Calculated properties

Within LDA, β-Al2TiO5 (Cmcm) (-2% uniaxial strain along [001]) is found to have a computed smallest direct gap of 3.163 eV.
Within HSE06, LaYCu2Se4 (P-3m1) is found to have a computed smallest direct gap of 3.145 eV.